CCHCHCCHC* on CO-precovered Rh(111), 4.0 CO nm⁻², 1.01 nm² surface supercell by rev-vdW-DF2 -> shortest C–Rh bond length between adsorbate and surface 1.95 Å, largest C-C bond length inside the adsorbate 1.47 Å, maximum C–H bond distance in the adsorbate 1.10 Å